Simulation summary

According to DFT (PBEsol), Al2Ga2In3P7 (R3m) has a computed bandgap of 0.91 eV.

According to HSE06 hybrid DFT, Al4As4Cd3O4Zn (P1) has a ρ of 4.968 g cm⁻³, an average nearest-neighbor distance ⟨d_NN⟩ of 2.052 Å, a unit cell dimension a of 6.272 Å, a unit-cell parameter b of 6.530 Å, a c-axis lattice parameter of 7.144 Å and a mean nearest-neighbour (NN) distance of zinc for a coordination number of 3 of 2.071 Å.

According to DFT (PBEsol), KO2RbZn (I4mm) has a hole effective mass (harmonic mean over directions) of 2.137 mₑ, a G_VRH of 13.19 GPa, a Hill Young's modulus E_H of 34.58 GPa, an elastic modulus C11 of 40.87 GPa and an elastic modulus C12 of 17.42 GPa.

According to HSE06 hybrid DFT, SrAgZnGe2 (I-4m2) has a DOS within ~0.2 eV of E_F of 0.183 states/eV per atom.